Simulation summary

[DFT-PBE] trigonal HfZrSSe3 (P3m1), point defect V_S (q = 0), referenced to the elemental phases, 24 atoms per supercell, biaxial ε_∥ = +0.75% in (0001) (remark: doubtful: it includes the strain energy of another functional's geometry): E_f = 3.67 eV
[hybrid DFT (HSE06)] ZnBr2, sheet: CBM depth below vacuum = 3.15 eV
[PBE+D3(BJ)] triclinic Cd3ZnS4 (P1), point defect Li_i (q = 0), supercell size: 32 atoms, reference: pure elements: E_f = -0.10 eV
[DFT-PBE] monoclinic Cu3In2AlO6 (C2/m) (remark: doubtful): orientationally averaged effective hole mass (harmonic average) = 3.176 m_e
[DFT-PBE] orthorhombic WTa3O8(010) surface (Cmmm), 7.1 Å thick: mean nearest-neighbour distance = 1.965 angstrom, extent of the slab's atomic coordinates along the surface normal = 6.981 angstrom, shortest interatomic distance = 1.885 angstrom
[vdW-DF2] CaF2-type nickel disilicide: density of states within about 0.2 eV of the Fermi energy = 0.280 states/eV per atom, average band velocity magnitude at E_F = 7.060 10⁵ m/s
[DFT-PBE] GeSiO4 (C2221), (110) surface, 15.2 Å film: CBM depth below vacuum = 4.30 eV
[PET-OMat-S (machine-learned potential)] zinc-blende mercuric telluride(110) surface, 11.5 Å thick: specific surface energy = 0.10 J/m2
[DFT-PBEsol] roquesite (copper indium sulfide), (110) surface plane, 5.9 Å thick (remark: doubtful: it includes the strain energy of another functional's geometry): specific surface energy = 0.49 J/m2
[DFT (LDA)] Co2Cu (P-3m1): density of states within about 0.4 eV of the Fermi energy = 0.950 states/eV per atom, near-E_F spin polarization = -48.04 %, maximum spin magnetic moment on a single atom = 1.504 Bohr magnetons
[HSEsol] orthorhombic TlVO3 (thallium metavanadate) (Pbcm): calculated minimum vertical band gap = 3.999 eV
[DFT-PBEsol] tetragonal MoW3Pt6Au6 (I4mm) (remark: doubtful: it includes the strain energy of another functional's geometry): ΔE_mix vs. P4mm Mo2Pt3Au3 and P4mm W2Pt3Au3 = 3.443 meV per atom
[DFT (LDA)] trigonal Sn2PtS6 (P-3m1), point defect Cl_S (site 1 of 3), 1 out of 24 (remark: doubtful: it includes the strain energy of another functional's geometry): ΔE_sub = 0.58 eV
[DFT-PBE] tetragonal ScAg2(100) surface (I4/mmm), 8.9 Å thick: specific surface energy = 1.36 J/m2
[DFT-PBEsol] orthorhombic Sr2Ca2Al6O13 (Fmm2): ρ = 2.923 g/cc, mean nearest-neighbour distance = 1.880 angstrom, unit-cell parameter a = 12.51 angstrom, b lattice parameter = 12.72 angstrom, lattice parameter c = 8.935 angstrom, mean bond length at the Ca site for 4-fold coordination = 2.285 angstrom
[HSE06+D3(BJ)-ATM] monoclinic In3Ga2AlAs6 (Cm), point defect O_i (q = 0), simulation box of 36 atoms (remark: doubtful: the step to a band edge, which was taken from another method's bands, may not hold here): calculated largest energy gap near the Fermi level = 0.547 eV, calculated electronic gap between occupied and empty levels = 0.547 eV